Computed values

| Formula | Symmetry | Functional | Free-carrier plasma frequency [eV] | Root-mean-square Fermi velocity [×10⁵ m/s] | ρ$_{0}$ × λ [×10⁻¹⁶ Ω m²] | Minimum unscreened plasma frequency [eV] | Maximum plasma frequency [eV] | Resistivity–mean free path product along the best axis [×10⁻¹⁶ Ω m²] |
|---|---|---|---|---|---|---|---|---|
| NiHf$_{4}$C$_{2}$ | Cmcm | r²SCAN | 3.22 | 3.91 | 19.3 | 1.64 | 4.77 | 9.32 |